Simulation summary

When Mn4NaO8 in C2/m (element: Na) is calculated with DFT (r2SCAN), the calculated band gap with all the Na removed is 2.26 eV.